Simulation summary

Crystal  Case  Method  Remark  Result
pristine (-111) facet of m-HfO₂  surface Hf atom (bonded to 6 O and H; 1.4 Å below the adsorbate-free surface's top heavy atom) beside intact adsorbed SiH3(NiPr2), coverage 0.76 per nm²  PBEsol ΔSCF on r2SCAN+rVV10 geometries  its lab check passed, but had no case like this; at best metastable, as a reacted form is lower; less sure for a transition metal in a compound  XPS chemical shift of Hf 4f7/2 from the substrate component -0.03 eV
aqueous cleavage of the Si-H bond of SiH2(NH2)-H (a cluster model of hydrogen-rich nitride or polysilazane) by F⁻  3 further explicit waters, etchant at 1 mol/L, associative path  LC-ωPBE-D3(BJ)/SMD//B3LYP-D4  this method missed its lab check  free energy of the pre-reaction complex with respect to the isolated reactants at 25 °C 31.9 kJ/mol; first transition-state free energy referenced to the reactants at infinite separation (silicon–fluorine bond formation, 25 °C) 50.1 kJ/mol; ΔG for forming the first intermediate, an adduct, from the separate reactants at 25 °C 42.4 kJ/mol; Gibbs free energy of the second transition state (H transfer) relative to the separated reactants at 25 °C 52.0 kJ/mol; ΔG of the second intermediate vs. separated reactants (adduct, 25 °C) 31.9 kJ/mol; ΔG‡ for Si-O bond formation via TS3 measured from the separated reactants at 25 °C 70.8 kJ/mol
TaF* → Ta* + F* on Al-terminated Al₃Ta(110) with 9.3 C/nm² precoverage  1.4 nm² cell  RPBE//rev-vdW-DF2  this method puts whole depositions too far uphill; the surface itself rearranges; the layer rearranges into a lower form than its reference; an adsorbed state may be short-lived; the layer has a lower arrangement that the search missed; the search may have missed a lower arrangement of the layer; may include a further rebuilding of the surface  reaction energy with each species adsorbed separately -0.66 eV
hydroxylated α-Al₂O₃(0001) surface with 15.3 bridging OH groups per nm²  gain peak (mostly the O-H stretch of hydrogen-bonded OH bonded to two Al; the lower in wavenumber of 2 such) in the infrared difference spectrum (after less before, reacting groups only, field normal to the surface, 20 cm-1 line width) of the step O-SiMe3* + ZnEt2 → O-ZnEt* + SiMe3Et (earlier: SiMe3(NMe2) binds at O-H and loses NMe2 as HNMe2), 1.4 nm² cell  r2SCAN+rVV10  not checked against measurements; the product may have lower forms  IR intensity increase ΔI per cell, as one line of the same peak height 1.8 km/mol